Task: estimate the PET-MAD-S 1.6 (machine-learned potential) result for GaSc2N3 (Cmcm) (Cmcm order with 22% unlike pairs).
Answer: mean atomic volume 12.5 Å3/atom

Q: What does DFT-PBEsol give for Sc3GeN2 (P63/mmc) (at 6 GPa)?
A: The reflectance at 589 nm is 50.52 %, the index of refraction at 589 nm is 2.816, the optical constant k at λ = 589 nm is 2.864, the index of refraction at 193 nm is 1.973 and the optical constant k at λ = 193 nm is 1.908.